We ran r²SCAN+D3(BJ) on trigonal Al3B5N8 (No. 156) (P = 1 GPa) and found that its volumetric change is -2.362 %.

We ran DFT (PBEsol) on hexagonal Mn-Pt-Al compound Mn6PtAl2 (No. 189) (P = 5 GPa) (remark: doubtful) and found that its volumetric change is -1.983 %.

When tetragonal silver gallium sulfide (P = 1 GPa) is calculated with DFT (PBEsol), the volumetric change is -1.329 %.

When trigonal Ag2PbGeO4 (No. 164) (P = 4 GPa) is calculated with DFT-LDA, the volumetric change is -3.963 %.